Compound & Space group & Case & Method & Remark & Result \\
\hline
K5H4F & C2/m & - & GGA-PBEsol & doubtful & direction-averaged hole mass m$_h$ (harmonic mean) 1.758 mₑ \\
HfTiAuCu & P4mm & - & GGA-PBEsol & - & volume per atom 16 Å3/atom \\
Cs2KRbAu2P2 & Pm & at 2 GPa & HSE06 & without LO-TO splitting & highest-frequency Γ mode without LO–TO splitting 321 cm⁻¹ \\
NaAg$_2$BiBr$_3$Cl$_3$ & P1 & - & PET-MAD-S 1.6 (machine-learned potential) & - & volume per atom 28 Å3/atom \\
HfNi2Cu & I4/mmm & - & GGA-PBEsol & - & single-crystal elastic constant C13 145.3 GPa; single-crystal elastic constant C33 267.5 GPa; single-crystal elastic constant C44 94.65 GPa; unscreened plasma energy averaged over polarisation directions 4.547 eV; in-plane Drude plasma frequency 4.489 eV; bare c-axis plasma frequency ω$_p$,c 4.661 eV \\
Cs2GeS3 & C2/m & - & r²SCAN+D3(BJ)-ATM & - & effective mass of electrons 1.69 mₑ \\
NbRhGe & F$\bar{4}$3m & +0.5% uniaxial strain along [110] & PBEsol+DMFT & - & calculated energy band gap 0.7 eV \\
PNO & Cc & +1.5% biaxial strain in the (001) plane & r²SCAN & - & largest N–ligand distance in the first coordination shell 1.555 Å; ε$_⊥$ (normal to the (001) plane) -0.894 % \\